Simulation summary

[PBEsol with a finer k-mesh on r²SCAN+rVV10 geometries] Mo(110)/w-Al₀.₆₇Sc₀.₃₃N(0001)/Mo(110) capacitor in short circuit, 8 cation planes thick, ordered alloy with zigzag chains of the rarer cation, bcc Mo strained to fit the film, abrupt single-domain model, with 1/3 N removed for each outermost cation at its top interface (remark: not checked against measurements): net energy change on reversing the polarization from down to up = 0.40 J/m^2
[r²SCAN ΔSCF on r²SCAN+rVV10 geometries] OH-terminated β-Ga₂O₃(010) with 5.8 terminal and 5.8 bridging hydroxyls per nm², surface Ga atom (bonded to 5 O, and to O of the adsorbate; 1.8 Å below the adsorbate-free surface's top heavy atom) beside the adsorbed product of the step O-GaMe2* + N2O → O-GaMe(OMe)* + N2 (earlier: GaMe3 binds at O-H and loses Me as CH4), adsorbate coverage of 0.73 per nm² (remark: its lab check passed, but had no case like this; its calibration, in a metal, may not carry over; the product may have lower forms): Ga 2p3/2 binding energy (referenced to the vacuum level of the adsorbate-free surface, calibrated to one measured line) = 1122.34 eV
[r2SCAN] C on Ga's site with added H near the interface of Al2O3 on GaN(0001), in the GaN, 3.3 Å away from interface 1 with Al₂O₃, gallium face (0001) (remark: one site in one model; the passivant doesn't stay bonded at the defect; not checked against measurements): Eb (positive = bound) vs. H_i at 5.1 Å depth in GaN, EF = (EV + EC)/2 of GaN = 1.77 eV
[LAK on r²SCAN geometries] rutile GeO₂ (P42/mnm) with a 2.08% Nb fraction on the Ge sublattice (7.5×10²⁰ cm⁻³), regularly spaced neutral dopants, constrained to the pristine r2SCAN cell, no SO coupling (remark: not checked against measurements): VBM shift upon doping, with host-core alignment = -0.010 eV, unfolded spectral weight of the valence band maximum = 99 %, Nb character at the top of the valence band = 0.0 %, exchange splitting of the valence band maximum (minority minus majority spin) = -0.001 eV, shift of the conduction band minimum on doping, referenced to the host atomic cores = 0.105 eV, Bloch spectral weight of the CB edge = 96 %
[r2SCAN] OsAl in Pm-3m, Mn migration by the vacancy mechanism, on Al's site, paired with a vacancy of Al, rich limits set by the pure elements or spontaneous vacancies, ignoring other compounds (remark: this method missed its lab check; diffusion in real samples may be far faster): Os-rich activation energy for diffusion via equilibrium vacancies = 7.23 eV, Al-rich activation energy for diffusion via equilibrium vacancies = 8.12 eV
[HSE06 on r²SCAN geometries] amorphous InGaZnO_x (In/Ga/Zn molar ratio 2/1/3), O atom (bonded to 4 Zn; 3.73 Å from the defect) at an O vacancy holding two H (charge +2; as one H on metal and a hydroxyl; the missing O was bonded to 1 Ga and 3 Zn; nearest metals Zn at 1.9 Å, Zn at 2.0 Å, Zn at 2.3 Å, Ga at 3.1 Å and Zn at 3.4 Å) (remark: such values missed their lab check; a learned potential made the glass): NQCC C_Q for ¹⁷O = -1.55 MHz
[ωB97X-D3(BJ)] gaseous NbH2Cp2Cl: dipole moment μ = 5.44 D
[r2SCAN] bulk SiGe (F-43m) in which 3.12% of the germanium sites are occupied by vanadium (impurity density 7.3×10²⁰ cm⁻³), ordered alloy supercell, periodic charge-neutral doping, pristine r2SCAN lattice constants, SOC not included (remark: not checked against measurements): mean position of the majority-spin V d resonance in the conduction band with respect to the valence band top = 1.26 eV, low-energy edge of the majority-spin vanadium d level in the conduction band, referenced to the valence band top = 0.91 eV, top of the V d level for majority spin inside the conduction band, VBM-referenced = 1.61 eV, filling of the majority-spin V d level in the conduction band = 0.0 %, fraction on V of the V d level in the majority-spin conduction band = 46 %